Computed values

Crystal	Space group	System	Theory	Remark	Highest-frequency Γ mode without LO–TO splitting [cm^-1]
beta-brass (ZnCu)	Pm-3m	-	PBE	without LO-TO splitting	196
YScIn2N4	Pmm2	-	PET-OMat-S (machine-learned potential)	without LO-TO splitting	555
Mg4AlNbO8	I-4	-	MACE-MPA-0+D3(BJ) (machine-learned potential)	without LO-TO splitting	794
In₃Ga₂AlP₆	P3m1	-	PET-OMat-S (machine-learned potential)	without LO-TO splitting	426
ordered AlAs₀.₂₅Sb₀.₇₅	Amm2	-	PBE+D3(BJ)	without LO-TO splitting	354
PbO	Pmn2₁	-	LDA	doubtful; without LO-TO splitting	415
Mg₅ZnS₆	Cmmm	-	PBEsol	without LO-TO splitting	311
Ti₃NiPd₂Ge₃	Amm2	-	MACE-MPA-0 (machine-learned potential)	without LO-TO splitting	255
TiRu₂Al	P4/mmm	+3% strain along [001], no Poisson relaxation	PBEsol	without LO-TO splitting	329
Sn₃Si₂GeS₁₂	P1	-	SevenNet-0 (machine-learned potential)	without LO-TO splitting	491
InSbSeTe₂	-	isolated sheet, at the lattice parameters of BiSbSeTe₂	MACE-MPA-0 (machine-learned potential)	without LO-TO splitting	185
AuAsS	Pnma	-	MACE-MPA-0 (machine-learned potential)	doubtful: it relaxed to a cell whose proportions differ from the given one's by over 8%; without LO-TO splitting	317
Cd2HfZrO6	Fm-3m	-	SevenNet-l3i5 (machine-learned potential)	without LO-TO splitting	898
MgSnN₂	R3m	-	MACE-MPA-0 (machine-learned potential)	without LO-TO splitting	633
HfSnS₄	I-4	-	MACE-MPA-0 (machine-learned potential)	without LO-TO splitting	378
GeS	-	isolated sheet, biaxially strained in plane by +1%	BLYP	without LO-TO splitting	324
AuB₃P₃	Pm	-	PET-OMAD-S (machine-learned potential)	without LO-TO splitting	991
Ta₂WAl₉	Fmmm	-	MACE-MPA-0 (machine-learned potential)	without LO-TO splitting	384
MgCd₂Zn₂S₅	R3m	-	MACE-MPA-0 (machine-learned potential)	without LO-TO splitting	355
W2NbSi6	Fmmm	-	SevenNet-0 (machine-learned potential)	without LO-TO splitting	340
Ni₂Cu₂N	P4/mmm	-	PBEsol	without LO-TO splitting	700
WSe₂	-	isolated sheet	PBEsol	without LO-TO splitting	309
CoAl₅	R-3c	-	EAM (force field)	without LO-TO splitting	314
rutile NiF₂	P4₂/mnm	(001)-plane biaxial strain: +0.8%	PBEsol	without LO-TO splitting	480
ordered In₂S₁.₅Se₁.₅	R32	(10-10)-plane biaxial strain: -2.4%	PET-MAD-S 1.6 (machine-learned potential)	without LO-TO splitting	308
ordered Si₀.₁₂₅Ge₀.₈₇₅	P-43m	(111)-plane biaxial strain: +0.8%	PBEsol	without LO-TO splitting	378
Ga₂NTe	R-3m	-	PET-OMat-S (machine-learned potential)	without LO-TO splitting	219
CuInTe2	I-42d	-	PET-OMat-S (machine-learned potential)	without LO-TO splitting	162
TiCoPtCu	Pmmm	-	EAM (force field)	doubtful: it relaxed to a cell whose proportions differ from the given one's by over 8%; without LO-TO splitting	301
ordered W₀.₅Mo₀.₅N	Pmm2	(001)-plane biaxial strain: +1%	PET-OMAD-S (machine-learned potential)	without LO-TO splitting	550
NbF₅	I4/m	at the lattice parameters of BiF₅	PBE+D3(BJ)	without LO-TO splitting	681
Ti₂ZnSn	Pmmm	-	PBEsol	without LO-TO splitting	266